First-principles data

monoclinic Co₃Pd₃Si₂Ge (Pm), sheared by +4.5% between the [001] and [010] axes by DFT-PBEsol → net magnetization 0.2 μB per atom